Relaxed structures from a DFT study of V on C's site at the coherent twin boundary on (111) in C (Fd-3m)

They can include metastable forms and reference structures, such as a clean host or a free molecule. Learned potentials proposed many of the starting structures, and made any amorphous part.

A guest at one site (C431V, charge +1), relaxed in r2SCAN:
432
Lattice="7.5515 -4.3599 0 0 8.7197 0 0 0 37.0507" pbc="T T T"
C 6.302 -2.185 1.485
C 2.538 -0.012 1.476
C 5.049 -0.008 1.494
C 1.279 2.178 1.479
C 3.803 2.179 1.473
C 6.307 2.17 1.492
C 0.012 4.351 1.494
C 2.532 4.352 1.492
C 5.048 4.353 1.494
C 1.272 6.516 1.473
C 3.789 6.531 1.494
C 0.011 8.702 1.479
C 5.048 -2.915 2.009
C 3.791 -0.736 2.007
C 6.306 -0.735 2.009
C 0.01 1.447 1.974
C 5.051 1.446 2.006
C 2.557 1.46 1.965
C 1.273 3.629 2.006
C 3.791 3.628 2.007
C 6.304 3.623 2.006
C 0.012 5.802 2.007
C 2.531 5.802 2.006
C 1.273 7.954 1.965
C 0.009 1.448 3.506
C 2.567 1.457 3.494
C 1.28 7.948 3.494
C 5.042 -2.911 3.557
C 3.787 -0.734 3.554
C 6.3 -0.732 3.557
C 5.046 1.445 3.555
C 1.275 3.635 3.554
C 3.787 3.63 3.556
C 6.299 3.618 3.554
C 0.008 5.805 3.556
C 2.529 5.806 3.555
C 1.349 0.674 3.792
C 5.044 -1.459 4.077
C 3.791 0.721 4.065
C 6.3 0.72 4.076
C 0.021 2.916 4.067
C 2.526 2.91 4.071
C 5.038 2.897 4.077
C 1.268 5.088 4.077
C 3.785 5.084 4.076
C 6.295 5.063 4.067
C 0.001 7.256 4.071
C 2.529 7.255 4.065
V 0.818 0.981 5.442
C 2.503 -1.44 5.619
C 5.026 -1.449 5.625
C 7.549 -1.406 5.645
C 3.756 0.732 5.619
C 6.274 0.716 5.628
C 7.519 2.844 5.639
C 5.026 2.897 5.628
C 2.555 2.965 5.639
C 1.263 5.098 5.628
C 3.776 5.108 5.628
C 6.25 5.064 5.645
C 3.772 -2.169 6.142
C 2.509 0.004 6.141
C 5.022 -0.003 6.142
C 6.264 2.141 6.148
C 3.776 2.186 6.149
C 2.536 4.404 6.148
C 1.253 6.536 6.149
C 6.283 -2.175 6.166
C 7.543 0.03 6.157
C 5.004 4.352 6.157
C 1.337 2.43 6.286
C 7.373 4.167 6.286
C 3.764 -2.168 7.691
C 6.282 -2.174 7.703
C 2.493 0.013 7.684
C 5.018 0.003 7.691
C 7.54 0.014 7.707
C 3.768 2.185 7.696
C 6.273 2.172 7.703
C 2.514 4.38 7.703
C 5.016 4.362 7.707
C 1.25 6.543 7.696
C 1.264 2.229 7.75
C 7.511 4.33 7.75
C 7.537 -2.899 8.22
C 3.76 -0.718 8.212
C 6.28 -0.718 8.216
C 2.512 1.465 8.223
C 5.02 1.452 8.217
C 7.538 1.461 8.22
C 3.762 3.641 8.22
C 2.511 5.825 8.217
C 5.02 5.82 8.216
C 1.246 7.991 8.223
C 6.256 3.621 8.257
C 1.25 3.67 8.257
C 7.539 -2.9 9.787
C 3.764 -0.72 9.78
C 6.281 -0.72 9.784
C 2.509 1.46 9.786
C 5.021 1.456 9.785
C 7.539 1.462 9.787
C 3.762 3.639 9.787
C 6.269 3.631 9.803
C 1.248 3.654 9.803
C 2.508 5.823 9.785
C 5.022 5.819 9.784
C 1.248 7.996 9.786
C 3.765 -2.172 10.3
C 6.281 -2.173 10.3
C 2.507 0.006 10.3
C 5.022 0.005 10.3
C 7.538 0.011 10.308
C 1.248 2.189 10.304
C 3.765 2.185 10.302
C 6.278 2.182 10.309
C 2.508 4.371 10.309
C 5.018 4.366 10.308
C 7.538 4.363 10.304
C 1.248 6.546 10.302
C 7.541 -4.354 11.841
C 3.766 -2.174 11.84
C 6.282 -2.174 11.84
C 2.507 0.005 11.839
C 5.024 0.005 11.84
C 7.539 0.007 11.844
C 1.248 2.186 11.841
C 3.766 2.185 11.841
C 6.281 2.183 11.844
C 2.509 4.368 11.844
C 5.022 4.367 11.844
C 1.249 6.545 11.841
C 6.282 -3.628 12.354
C 2.508 -1.448 12.353
C 5.024 -1.448 12.353
C 7.541 -1.448 12.354
C 1.249 0.732 12.353
C 3.766 0.732 12.353
C 6.282 0.731 12.357
C 2.508 2.912 12.354
C 5.024 2.912 12.355
C 7.541 2.911 12.354
C 1.249 5.093 12.355
C 3.766 5.093 12.357
C 6.284 -3.628 13.893
C 2.509 -1.449 13.892
C 5.026 -1.449 13.892
C 7.543 -1.449 13.893
C 1.25 0.731 13.892
C 3.767 0.731 13.892
C 6.284 0.731 13.894
C 2.509 2.911 13.893
C 5.025 2.911 13.893
C 7.543 2.911 13.893
C 1.25 5.091 13.893
C 3.767 5.092 13.894
C 5.026 -2.902 14.406
C 7.543 -2.902 14.405
C 1.251 -0.722 14.405
C 3.768 -0.722 14.405
C 6.285 -0.723 14.406
C 2.509 1.458 14.405
C 5.026 1.457 14.406
C 7.543 1.458 14.406
C 1.25 3.638 14.405
C 3.768 3.638 14.406
C 6.285 3.638 14.405
C 2.509 5.818 14.406
C 5.028 -2.903 15.944
C 7.545 -2.903 15.944
C 1.252 -0.723 15.944
C 3.769 -0.723 15.944
C 6.286 -0.723 15.944
C 2.51 1.457 15.944
C 5.027 1.457 15.944
C 7.545 1.457 15.944
C 1.252 3.637 15.944
C 3.769 3.637 15.944
C 6.286 3.637 15.944
C 2.51 5.817 15.944
C 7.545 -4.357 16.456
C 3.77 -2.177 16.457
C 6.287 -2.177 16.457
C 2.511 0.003 16.456
C 5.028 0.003 16.457
C 7.545 0.003 16.456
C 1.252 2.183 16.456
C 3.769 2.183 16.457
C 6.287 2.183 16.456
C 2.511 4.363 16.456
C 5.028 4.363 16.456
C 1.252 6.543 16.457
C 7.547 -4.358 17.995
C 3.771 -2.178 17.995
C 6.288 -2.178 17.995
C 2.512 0.002 17.995
C 5.03 0.002 17.995
C 7.547 0.002 17.995
C 1.254 2.182 17.995
C 3.771 2.182 17.995
C 6.288 2.182 17.995
C 2.512 4.362 17.995
C 5.03 4.362 17.995
C 1.254 6.542 17.995
C 6.289 -3.631 18.508
C 2.513 -1.451 18.508
C 5.03 -1.451 18.508
C 7.547 -1.451 18.508
C 1.254 0.729 18.508
C 3.771 0.729 18.508
C 6.289 0.729 18.508
C 2.513 2.909 18.508
C 5.03 2.909 18.508
C 7.547 2.909 18.508
C 1.254 5.089 18.508
C 3.771 5.089 18.508
C 6.29 -3.632 20.046
C 2.514 -1.452 20.046
C 5.032 -1.452 20.046
C 7.549 -1.452 20.046
C 1.256 0.728 20.046
C 3.773 0.728 20.046
C 6.29 0.728 20.046
C 2.514 2.908 20.046
C 5.031 2.908 20.046
C 7.549 2.908 20.046
C 1.256 5.088 20.046
C 3.773 5.088 20.046
C 5.032 -2.906 20.559
C 7.549 -2.906 20.559
C 1.256 -0.726 20.559
C 3.773 -0.726 20.559
C 6.291 -0.726 20.559
C 2.515 1.454 20.559
C 5.032 1.454 20.559
C 7.549 1.454 20.559
C 1.256 3.634 20.559
C 3.773 3.634 20.559
C 6.291 3.634 20.559
C 2.515 5.814 20.559
C 5.033 -2.906 22.098
C 7.551 -2.906 22.098
C 1.258 -0.727 22.098
C 3.775 -0.727 22.098
C 6.292 -0.727 22.098
C 2.516 1.453 22.098
C 5.033 1.453 22.097
C 7.551 1.453 22.098
C 1.258 3.633 22.098
C 3.775 3.633 22.098
C 6.292 3.633 22.098
C 2.516 5.813 22.097
C 3.775 -2.18 22.61
C 6.293 -2.18 22.61
C 0 0 22.61
C 2.517 0 22.61
C 5.034 0 22.61
C 1.258 2.18 22.61
C 3.775 2.18 22.61
C 6.293 2.18 22.61
C 0 4.36 22.61
C 2.517 4.36 22.61
C 5.034 4.36 22.61
C 1.258 6.54 22.61
C 3.777 -2.181 24.148
C 6.294 -2.181 24.148
C 0.001 -0.001 24.148
C 2.518 -0.001 24.148
C 5.035 -0.001 24.148
C 1.26 2.179 24.148
C 3.777 2.179 24.148
C 6.294 2.179 24.148
C 0.001 4.359 24.148
C 2.518 4.359 24.148
C 5.035 4.359 24.148
C 1.26 6.539 24.148
C 6.294 -3.635 24.661
C 2.519 -1.455 24.661
C 5.036 -1.455 24.661
C 1.26 0.725 24.661
C 3.777 0.725 24.661
C 6.294 0.725 24.661
C 0.002 2.905 24.661
C 2.519 2.905 24.661
C 5.036 2.905 24.661
C 1.26 5.085 24.661
C 3.777 5.085 24.661
C 0.002 7.265 24.661
C 6.296 -3.635 26.198
C 2.52 -1.455 26.198
C 5.037 -1.455 26.198
C 1.262 0.724 26.198
C 3.779 0.724 26.198
C 6.296 0.724 26.198
C 0.003 2.904 26.198
C 2.52 2.904 26.198
C 5.037 2.904 26.198
C 1.262 5.084 26.198
C 3.779 5.084 26.198
C 0.003 7.264 26.198
C 5.038 -2.909 26.714
C 1.262 -0.729 26.714
C 3.779 -0.729 26.714
C 6.296 -0.729 26.714
C 0.004 1.451 26.714
C 2.521 1.451 26.714
C 5.038 1.451 26.714
C 1.262 3.631 26.714
C 3.779 3.631 26.714
C 6.296 3.631 26.714
C 0.004 5.811 26.714
C 2.521 5.811 26.714
C 5.04 -2.91 28.277
C 1.264 -0.73 28.277
C 3.781 -0.73 28.277
C 6.298 -0.73 28.277
C 0.005 1.45 28.277
C 2.523 1.45 28.277
C 5.04 1.45 28.277
C 1.264 3.63 28.277
C 3.781 3.63 28.277
C 6.298 3.63 28.277
C 0.005 5.81 28.277
C 2.523 5.81 28.277
C 6.299 -3.637 28.793
C 2.523 -1.457 28.793
C 5.04 -1.457 28.793
C 1.264 0.723 28.793
C 3.782 0.723 28.793
C 6.299 0.723 28.793
C 0.006 2.903 28.793
C 2.523 2.903 28.793
C 5.04 2.903 28.793
C 1.264 5.083 28.793
C 3.782 5.083 28.793
C 0.006 7.263 28.793
C 6.3 -3.638 30.331
C 2.525 -1.458 30.331
C 5.042 -1.458 30.331
C 1.266 0.722 30.33
C 3.783 0.722 30.331
C 6.3 0.722 30.33
C 0.007 2.902 30.331
C 2.525 2.902 30.331
C 5.042 2.902 30.331
C 1.266 5.082 30.331
C 3.783 5.082 30.33
C 0.007 7.262 30.331
C 3.784 -2.185 30.843
C 6.301 -2.185 30.843
C 0.008 -0.005 30.843
C 2.525 -0.005 30.843
C 5.042 -0.005 30.843
C 1.266 2.175 30.843
C 3.784 2.175 30.843
C 6.301 2.175 30.843
C 0.008 4.355 30.843
C 2.525 4.355 30.843
C 5.042 4.355 30.843
C 1.266 6.535 30.843
C 3.785 -2.186 32.382
C 6.302 -2.186 32.382
C 0.01 -0.006 32.382
C 2.527 -0.006 32.382
C 5.044 -0.006 32.382
C 1.268 2.174 32.382
C 3.785 2.174 32.382
C 6.302 2.174 32.382
C 0.009 4.354 32.382
C 2.527 4.354 32.382
C 5.044 4.354 32.382
C 1.268 6.534 32.382
C 5.044 -2.912 32.894
C 1.268 -0.733 32.894
C 3.786 -0.733 32.894
C 6.302 -0.733 32.894
C 0.01 1.447 32.894
C 2.527 1.447 32.894
C 5.045 1.447 32.894
C 1.268 3.627 32.894
C 3.786 3.627 32.894
C 6.303 3.627 32.894
C 0.01 5.807 32.894
C 2.527 5.807 32.894
C 5.045 -2.913 34.434
C 1.27 -0.734 34.433
C 3.787 -0.734 34.433
C 6.304 -0.733 34.434
C 0.011 1.447 34.434
C 2.529 1.447 34.433
C 5.046 1.447 34.433
C 1.27 3.626 34.432
C 3.788 3.627 34.433
C 6.305 3.627 34.432
C 0.011 5.805 34.433
C 2.529 5.805 34.433
C 6.304 -3.64 34.945
C 5.045 -1.46 34.946
C 1.27 0.719 34.946
C 3.789 0.72 34.945
C 6.305 0.719 34.947
C 0.011 2.9 34.945
C 2.53 2.9 34.945
C 5.048 2.901 34.944
C 1.27 5.077 34.944
C 3.788 5.079 34.947
C 0.011 7.258 34.945
C 2.529 7.258 34.945
C 5.046 -1.46 36.486
C 1.272 0.718 36.485
C 3.792 0.72 36.483
C 6.306 0.719 36.488
C 0.012 2.9 36.485
C 2.533 2.901 36.483
C 5.051 2.901 36.482
C 1.271 5.075 36.482
C 3.789 5.079 36.488
C 6.304 5.079 36.485
C 0.013 7.255 36.483
C 2.531 7.256 36.483
C 6.304 -2.187 36.996
C 2.534 -0.01 36.993
C 5.048 -0.008 37.001
C 1.273 2.175 36.993
C 3.797 2.176 36.99
C 6.307 2.172 37
C 0.012 4.351 37.001
C 2.531 4.352 37
C 5.048 4.353 37.001
C 1.272 6.523 36.99
C 3.789 6.531 37.001
C 0.011 8.71 36.993

A guest at one site (C431V, charge +1, net moment 0.2 μB), relaxed in r2SCAN:
432
Lattice="7.5515 -4.3599 0 0 8.7197 0 0 0 37.0507" pbc="T T T"
C 3.783 -2.185 1.515
C 6.279 -2.141 1.52
V 0 0 1.493
C 2.561 -0.008 1.521
C 5.034 -0.002 1.515
C 6.263 2.145 1.52
C 1.274 2.222 1.521
C 3.768 2.175 1.515
C 0 4.368 1.515
C 2.516 4.36 1.515
C 4.989 4.351 1.52
C 1.285 6.507 1.52
C 3.808 -0.733 2.035
C 6.282 -0.698 2.034
C 5.014 1.427 2.034
C 7.551 1.45 2.04
C 2.521 1.455 2.04
C 3.743 3.628 2.034
C 1.27 3.663 2.034
C 2.537 5.789 2.034
C 5.031 5.813 2.04
C 1.461 -0.842 2.124
C 0.002 1.686 2.124
C 6.09 3.515 2.12
C 5.033 -2.906 3.585
C 1.289 -0.744 3.619
C 3.785 -0.73 3.589
C 6.291 -0.719 3.589
C 5.028 1.447 3.589
C 0.001 1.488 3.619
C 2.52 1.454 3.586
C 1.261 3.642 3.589
C 3.768 3.63 3.589
C 6.265 3.616 3.616
C 0 5.81 3.585
C 2.524 5.807 3.589
C 6.286 -3.629 4.105
C 2.539 -1.465 4.13
C 5.038 -1.452 4.103
C 1.267 0.731 4.106
C 3.776 0.723 4.103
C 6.29 0.728 4.103
C 0.001 2.93 4.13
C 2.515 2.908 4.103
C 5.015 2.895 4.129
C 1.262 5.088 4.103
C 3.776 5.083 4.103
C 0.001 7.257 4.105
C 6.292 -3.633 5.646
C 5.037 -1.454 5.647
C 1.261 0.727 5.647
C 3.775 0.725 5.647
C 6.292 0.728 5.646
C 2.516 2.906 5.647
C 1.26 5.088 5.647
C 3.777 5.085 5.646
C 0 7.264 5.646
C 2.528 -1.46 5.659
C 0.001 2.918 5.659
C 5.025 2.901 5.658
C 3.782 -2.183 6.166
C 6.293 -2.178 6.162
C 0 0 6.156
C 2.52 -0.002 6.162
C 5.035 0 6.159
C 1.259 2.182 6.162
C 3.771 2.177 6.166
C 6.291 2.178 6.162
C 0 4.366 6.166
C 2.518 4.36 6.159
C 5.033 4.358 6.162
C 1.261 6.538 6.162
C 3.779 -2.182 7.702
C 6.293 -2.18 7.7
C 0 0 7.697
C 2.518 0 7.7
C 5.035 0 7.699
C 1.259 2.18 7.7
C 3.773 2.178 7.701
C 6.293 2.179 7.7
C 0 4.363 7.702
C 2.518 4.36 7.699
C 5.034 4.359 7.7
C 1.259 6.539 7.7
C 5.036 -2.908 8.217
C 1.259 -0.727 8.214
C 3.777 -0.727 8.216
C 6.293 -0.726 8.216
C 0 1.453 8.214
C 2.517 1.452 8.217
C 5.034 1.453 8.216
C 1.259 3.634 8.216
C 3.775 3.632 8.216
C 6.293 3.633 8.214
C 0 5.814 8.217
C 2.518 5.812 8.216
C 5.035 -2.907 9.78
C 1.259 -0.727 9.778
C 3.776 -0.727 9.779
C 6.293 -0.727 9.779
C 0 1.453 9.778
C 2.517 1.453 9.78
C 5.034 1.453 9.779
C 1.259 3.633 9.779
C 3.776 3.633 9.779
C 6.293 3.633 9.778
C 0 5.813 9.78
C 2.518 5.813 9.779
C 3.776 -2.18 10.295
C 6.293 -2.18 10.295
C 0 0 10.294
C 2.517 -0.001 10.295
C 5.035 0 10.295
C 1.259 2.18 10.295
C 3.776 2.179 10.295
C 6.293 2.18 10.295
C 0 4.36 10.295
C 2.517 4.359 10.295
C 5.035 4.359 10.295
C 1.259 6.54 10.295
C 3.776 -2.18 11.833
C 6.293 -2.18 11.833
C 0 -0.001 11.832
C 2.517 -0.001 11.833
C 5.034 0 11.833
C 1.259 2.179 11.833
C 3.776 2.179 11.833
C 6.293 2.18 11.833
C 0 4.359 11.833
C 2.517 4.359 11.833
C 5.034 4.359 11.833
C 1.259 6.539 11.833
C 6.293 -3.634 12.345
C 2.517 -1.454 12.345
C 5.035 -1.454 12.345
C 1.259 0.726 12.345
C 3.776 0.726 12.345
C 6.293 0.726 12.345
C 0 2.906 12.345
C 2.517 2.906 12.345
C 5.034 2.906 12.345
C 1.259 5.086 12.345
C 3.776 5.086 12.345
C 0 7.266 12.345
C 6.293 -3.634 13.884
C 2.517 -1.454 13.884
C 5.034 -1.454 13.884
C 1.258 0.726 13.884
C 3.776 0.726 13.884
C 6.293 0.726 13.884
C 0 2.906 13.884
C 2.517 2.906 13.884
C 5.034 2.906 13.884
C 1.258 5.086 13.884
C 3.776 5.086 13.884
C 0 7.266 13.884
C 5.034 -2.907 14.397
C 1.259 -0.727 14.397
C 3.776 -0.727 14.397
C 6.293 -0.727 14.397
C 0 1.453 14.397
C 2.517 1.453 14.397
C 5.034 1.453 14.397
C 1.259 3.633 14.397
C 3.776 3.633 14.397
C 6.293 3.633 14.397
C 0 5.813 14.397
C 2.517 5.813 14.397
C 3.775 -0.727 15.935
C 6.292 -0.727 15.935
C 0 1.452 15.935
C 2.517 1.452 15.935
C 5.034 1.452 15.935
C 1.258 3.632 15.935
C 3.775 3.632 15.935
C 6.292 3.632 15.935
C 0 5.812 15.935
C 2.517 5.812 15.935
C 5.034 5.812 15.935
C 1.258 7.992 15.935
C 3.776 -2.18 16.448
C 6.293 -2.18 16.448
C 0 0 16.448
C 2.517 0 16.448
C 5.034 0 16.448
C 1.259 2.179 16.448
C 3.776 2.179 16.448
C 6.293 2.179 16.448
C 0 4.359 16.448
C 2.517 4.359 16.448
C 5.034 4.359 16.448
C 1.259 6.539 16.448
C 6.292 -2.181 17.987
C 2.516 -0.001 17.987
C 5.034 -0.001 17.987
C 7.551 -0.001 17.987
C 1.258 2.179 17.987
C 3.775 2.179 17.987
C 6.292 2.179 17.987
C 2.516 4.359 17.987
C 5.034 4.359 17.987
C 7.551 4.359 17.987
C 1.258 6.539 17.987
C 3.775 6.539 17.987
C 6.293 -3.634 18.5
C 2.517 -1.454 18.5
C 5.034 -1.454 18.5
C 1.259 0.726 18.5
C 3.776 0.726 18.5
C 6.293 0.726 18.5
C 0 2.906 18.5
C 2.517 2.906 18.5
C 5.034 2.906 18.5
C 1.259 5.086 18.5
C 3.776 5.086 18.5
C 0 7.266 18.5
C 5.033 -1.454 20.038
C 7.55 -1.454 20.038
C 1.258 0.726 20.038
C 3.775 0.726 20.038
C 6.292 0.726 20.038
C 2.516 2.906 20.038
C 5.033 2.906 20.038
C 7.55 2.906 20.038
C 1.258 5.085 20.038
C 3.775 5.085 20.038
C 6.292 5.085 20.038
C 2.516 7.265 20.038
C 5.034 -2.907 20.551
C 1.259 -0.727 20.551
C 3.776 -0.727 20.551
C 6.293 -0.727 20.551
C 0 1.453 20.551
C 2.517 1.453 20.551
C 5.034 1.453 20.551
C 1.259 3.633 20.551
C 3.776 3.633 20.551
C 6.293 3.633 20.551
C 0 5.813 20.551
C 2.517 5.813 20.551
C 7.55 -2.908 22.09
C 3.775 -0.728 22.09
C 6.292 -0.728 22.09
C 2.516 1.452 22.09
C 5.033 1.452 22.09
C 7.55 1.452 22.09
C 1.258 3.632 22.09
C 3.775 3.632 22.09
C 6.292 3.632 22.09
C 2.516 5.812 22.09
C 5.033 5.812 22.09
C 1.257 7.992 22.09
C 3.775 -2.181 22.603
C 6.293 -2.181 22.603
C 0 -0.001 22.603
C 2.517 -0.001 22.603
C 5.034 -0.001 22.603
C 1.258 2.179 22.603
C 3.775 2.179 22.603
C 6.293 2.179 22.603
C 0 4.359 22.603
C 2.517 4.359 22.603
C 5.034 4.359 22.603
C 1.258 6.539 22.603
C 6.292 -2.181 24.141
C 2.516 -0.001 24.141
C 5.033 -0.001 24.141
C 7.55 -0.001 24.141
C 1.258 2.179 24.141
C 3.775 2.179 24.141
C 6.292 2.179 24.141
C 2.516 4.359 24.141
C 5.033 4.359 24.141
C 7.55 4.359 24.141
C 1.258 6.539 24.141
C 3.775 6.539 24.141
C 5.034 -1.454 24.654
C 1.258 0.726 24.654
C 3.775 0.726 24.654
C 6.292 0.726 24.654
C -0.001 2.906 24.654
C 2.517 2.906 24.654
C 5.034 2.906 24.654
C 1.258 5.086 24.654
C 3.775 5.086 24.654
C 6.292 5.086 24.654
C -0.001 7.266 24.654
C 2.517 7.266 24.654
C 5.033 -1.454 26.192
C 7.55 -1.454 26.192
C 1.258 0.726 26.192
C 3.775 0.726 26.192
C 6.292 0.726 26.192
C 2.516 2.906 26.192
C 5.033 2.906 26.192
C 7.55 2.906 26.192
C 1.257 5.085 26.192
C 3.775 5.086 26.192
C 6.292 5.085 26.192
C 2.516 7.265 26.192
C 7.551 -2.908 26.708
C 3.775 -0.727 26.708
C 6.292 -0.728 26.708
C 2.516 1.452 26.708
C 5.034 1.452 26.708
C 7.551 1.452 26.708
C 1.258 3.632 26.708
C 3.775 3.632 26.708
C 6.292 3.632 26.708
C 2.516 5.812 26.708
C 5.033 5.812 26.708
C 1.258 7.992 26.708
C 7.55 -2.908 28.271
C 3.775 -0.728 28.271
C 6.292 -0.728 28.271
C 2.516 1.452 28.271
C 5.033 1.452 28.271
C 7.55 1.452 28.271
C 1.258 3.632 28.271
C 3.775 3.632 28.271
C 6.292 3.632 28.271
C 2.516 5.812 28.271
C 5.033 5.812 28.271
C 1.257 7.992 28.271
C 5.033 -1.454 28.787
C 7.55 -1.455 28.787
C 1.257 0.726 28.787
C 3.775 0.726 28.787
C 6.292 0.725 28.787
C 2.516 2.906 28.787
C 5.033 2.906 28.787
C 7.55 2.905 28.787
C 1.257 5.085 28.787
C 3.774 5.086 28.787
C 6.292 5.085 28.787
C 2.516 7.266 28.787
C 5.032 -1.454 30.325
C 7.55 -1.455 30.324
C 1.258 0.726 30.325
C 3.775 0.726 30.325
C 6.292 0.725 30.325
C 2.516 2.906 30.325
C 5.033 2.906 30.324
C 7.55 2.905 30.325
C 1.257 5.085 30.325
C 3.774 5.086 30.325
C 6.291 5.086 30.325
C 2.516 7.266 30.324
C 6.291 -2.18 30.837
C 2.517 -0.001 30.837
C 5.033 -0.001 30.839
C 7.55 -0.003 30.837
C 1.258 2.179 30.837
C 3.776 2.18 30.837
C 6.291 2.178 30.837
C 2.516 4.359 30.839
C 5.032 4.359 30.837
C 7.55 4.359 30.838
C 1.258 6.538 30.837
C 3.773 6.54 30.837
C 6.29 -2.18 32.376
C 2.518 0 32.376
C 5.033 -0.001 32.379
C 7.55 -0.004 32.375
C 1.259 2.18 32.376
C 3.777 2.18 32.375
C 6.291 2.177 32.376
C 2.516 4.359 32.379
C 5.031 4.359 32.376
C 7.55 4.359 32.377
C 1.258 6.537 32.376
C 3.772 6.54 32.375
C 7.55 -2.905 32.887
C 3.774 -0.727 32.892
C 6.291 -0.728 32.892
C 7.55 1.446 32.884
C 2.521 1.455 32.885
C 5.033 1.452 32.892
C 1.258 3.632 32.892
C 3.774 3.633 32.892
C 6.289 3.631 32.887
C 2.515 5.812 32.892
C 5.027 5.815 32.884
C 1.259 7.991 32.887
C 7.55 -2.902 34.424
C 3.775 -0.727 34.435
C 6.29 -0.728 34.435
C 7.55 1.441 34.419
C 2.525 1.458 34.42
C 5.033 1.451 34.435
C 1.258 3.632 34.435
C 3.774 3.633 34.435
C 6.286 3.629 34.423
C 2.515 5.811 34.435
C 5.023 5.818 34.419
C 1.262 7.989 34.424
C 5.032 -1.453 34.948
C 7.55 -1.452 34.948
C 1.276 0.736 34.917
C 3.776 0.726 34.948
C 6.291 0.723 34.948
C 2.517 2.907 34.948
C 5.03 2.904 34.948
C 7.55 2.883 34.916
C 1.258 5.084 34.948
C 3.772 5.086 34.948
C 6.272 5.096 34.916
C 2.518 7.264 34.948
C 7.549 2.883 36.449
C 6.272 5.096 36.449
C 5.033 -1.453 36.495
C 7.55 -1.449 36.495
C 1.276 0.736 36.452
C 3.776 0.725 36.496
C 6.29 0.724 36.495
C 2.516 2.907 36.496
C 5.028 2.902 36.495
C 1.259 5.085 36.495
C 3.773 5.085 36.495
C 2.521 7.263 36.495
C 7.548 4.358 36.747
C 6.294 -2.172 37.008
C 2.523 -0.007 37.009
C 5.033 -0.001 37.014
C 7.55 0.004 37.016
C 1.256 2.189 37.009
C 3.77 2.176 37.015
C 6.282 2.175 37.008
C 2.516 4.359 37.014
C 5.025 4.353 37.008
C 1.266 6.536 37.008
C 3.779 6.536 37.016
